formula & symmetry & theory & theoretical energy gap [eV] \\
\hline
Ta-Ru compound Ta5Ru & C2/m & r2SCAN+D3(BJ)+SOC & 0.00 \\